Simulation summary

compound  symmetry  method  result
Pd₄Pt₄Ga  I4/mmm  r²SCAN  interband ε2 (3 eV) 11; interband ε2 (5 eV) 4.9
RbInP2Se7  C2  r2SCAN+rVV10  volume 29 Å³ per atom